Q: What does HISS give for a •Al≡N3 dangling bond with the Al replaced by Si, near the interface of Si3N4 on polar-face Al0.25Ga0.75N (0.7 Å into Al0.25Ga0.75N from its metal-face (0001) plane, which forms interface 1 with Si3N4) (remark: one site in one model; the defect moves or rebonds away from this site; the same calculation in HSE06 missed its lab check)?
A: The trap energy E_T − E_V for the +2/+1 transition, with respect to the Al0.25Ga0.75N valence band is 2.67 eV.

Task: estimate the r2SCAN result for interstitial H near the interface of SiO2 on the polar faces of Al0.25Ga0.75N (4.8 Å into the Al0.25Ga0.75N from interface 2, the N face, (000-1), of Al0.25Ga0.75N against SiO2, bonded to 1 N at charge +1, bonded to 3 Al at charge -1) (remark: one site in one model; a metastable level in HSE06; the same calculation in HSE06 missed its lab check).
Answer: trap energy E_T − E_V for the 0/-1 transition, with respect to the Al0.25Ga0.75N valence band 1.20 eV

Task: estimate the HSE06 result for N on O's site near the interface of Al2O3 on Al0.25Ga0.75N(0001) (4.5 Å into the amorphous Al2O3 from interface 2, the N face, (000-1), of Al0.25Ga0.75N against Al2O3, at a site bonded to 3 Al) (remark: one site in one model; this method missed its lab check).
Answer: trap energy E_T − E_V for the +1/0 transition, with respect to the Al0.25Ga0.75N valence band 1.19 eV, (+1/0) charge transition level below the CBM of Al0.25Ga0.75N 2.52 eV, E(+1/0) − E_V, with E_V of amorphous Al2O3 1.86 eV, depth of the (+1/0) defect level below the conduction band edge of amorphous Al2O3 3.58 eV, trap energy E_T − E_V for the 0/-1 transition, with respect to the Al0.25Ga0.75N valence band 1.89 eV and (0/-1) charge transition level below the CBM of Al0.25Ga0.75N 1.83 eV